Computed values

We ran r2SCAN+U on monoclinic K2CrO3 (C2/c, #15) and found that its effective density of valence states at 300 K is 1.2e+21 per cm³, its distance to the next valence band of its spin is 0.16 eV and its distance to the valence top of the other spin is 1.73 eV.

We ran r2SCAN+U on triclinic SrCr2(P2O7)2 (P-1, #2) and found that its effective density of valence states at 300 K is 1.9e+20 per cm³, its distance to the next valence band of its spin is 0.05 eV and its distance to the valence top of the other spin is 1.06 eV.

When trigonal Na2Ba6Mn2Ta2O17 (P-3m1, #164) is calculated with r2SCAN+U, the effective density of valence states at 300 K is 3e+20 per cm³, the distance to the next valence band of its spin is 0.00 eV and the distance to the valence top of the other spin is 0.05 eV.

We ran r2SCAN+U on monoclinic TiVO4 (Cm, #8) and found that its effective density of valence states at 300 K is 2.8e+20 per cm³, its distance to the next valence band of its spin is 1.47 eV and its distance to the valence top of the other spin is 1.56 eV.

We ran r2SCAN+U on cubic Cu2MgMn3O8 (P4332, #212) and found that its effective density of valence states at 300 K is 1.8e+20 per cm³, its distance to the next valence band of its spin is 0.00 eV and its distance to the valence top of the other spin is 0.47 eV.

We ran r2SCAN+U+rVV10 on rhombohedral Mn3CrO8 (R-3m, #166) and found that its effective density of valence states at 300 K is 3.6e+20 per cm³, its distance to the next valence band of its spin is 0.05 eV and its distance to the valence top of the other spin is 0.52 eV.

We ran r2SCAN+U+rVV10 on MnMo2F12 (P-1) and found that its effective density of valence states at 300 K is 1.6e+21 per cm³ and its distance to the next valence band of its spin is 0.06 eV.

When rhombohedral Sr6BiFe(BO3)6 (R-3, #148) is calculated with r2SCAN+U, the effective density of valence states at 300 K is 4.1e+20 per cm³, the distance to the next valence band of its spin is 0.22 eV and the distance to the valence top of the other spin is 0.04 eV.